Computed values

crystal & space group & system & theory & mean atomic volume [Å3/atom] \\
\hline
Y6C3Se2S & C2/m, #12 & (001) plane strained biaxially by +1.5% & r2SCAN+D3(BJ)-ATM & 20.1 \\
Al4AsS3 & I4/mmm, #139 & +2.4% strain applied along the [001] axis & PBEsol & 17.3 \\
CuAgCdSnS4 & I-4, #82 & - & PBEsol & 22.2 \\
Li5AuO4 & C2/m & - & r2SCAN & 10.1 \\